First-principles data

Ru2NiPt3Al6 (Cm) by SCAN (remark: doubtful: it includes the strain energy of another functional's geometry) => energy of mixing from RuNi2Al3 and RuPt2Al3 in the Cmmm structure -1.970 meV/atom